DFT results

At the r²SCAN level, Hf4 Os5 Ta1 (P4/mmm, #123) shows a bulk modulus of 248 GPa.

At the HSE level, half-Heusler TiPdGe shows an enthalpy of formation of -0.7 eV per atom.

At the r²SCAN+DMFT at 600 K with a fixed double counting level, Al4 Co5 Ge1 (P4/mmm, #123) shows a proportion of states on the magnetic ions at the poorer edge of the DMFT band gap, defined as 0 if the gap is absent or set by a broad band of 0.00 %.

According to r²SCAN, the (100) surface of Ti5CuSb2 (I4/mcm) has a workfunction of 4.2 eV.

At the r²SCAN level, Ge1 P1 V6 (Pm-3, #200) shows an average volume per atom of 13 A^3/atom.

According to r²SCAN, the (110) facet of Ga1 La1 Pt2 Si1 (P4/nmm, #129) has an E_surf of 1.4 J m⁻².

At the r²SCAN level, the (10-10) facet of Au2 Ga2 Zn1 (P63/mmc, #194) shows a workfunction of 4.2 eV.

According to r²SCAN, Al1 Co3 Fe2 (P-3m1, #164) has a mass per unit volume of 7.66 g/cm3, an energy relative to the most stable decomposition products of -2 meV per atom, a cohesive energy (E_coh) of 4.86 eV per atom and a DOS at the Fermi level of 0.15 per eV per atom.

At the the RPA on formation and cohesion (on r²SCAN's orbitals) level, CeFeCo (Imma) (remark: from ferromagnetic hcp Co) shows a RPA formation energy of -0.09 eV per atom.

According to r²SCAN, the (10-2) surface of Mn4Al11 (P-1) has a workfunction of 4.2 eV.

At the the RPA on the volume (on r²SCAN's orbitals) level, B1 Hf4 N2 (Imma, #74) shows a RPA equilibrium volume of 13.81 A^3/atom.

According to r²SCAN, Ce1 N2 Th1 (R-3m, #166) has an average volume per atom of 17 A^3/atom.

According to r²SCAN, Mn4FeAl5 (P4/mmm) has a modulus of rigidity (G) of 73 GPa and a modulus of elasticity of 178 GPa.

At the r²SCAN level, the (100) facet of Hg2 S3 Zn1 (Cmc21, #36) shows an E_surf of 0.2 J m⁻².

At the PBEsol+DMFT at 600 K with a fixed double counting level, trirutile LiFe2F6 (P42nm, #102) (double counting: fixed, bands: pbesol, kelvin: 600) shows a proportion of states on the magnetic ions at the poorer edge of the DMFT band gap, defined as 0 if the gap is absent or set by a broad band of 0.00 %.

According to r²SCAN, MnP-type PdSi (Pnma, #62) has a net spin moment of 0.0 μB per atom.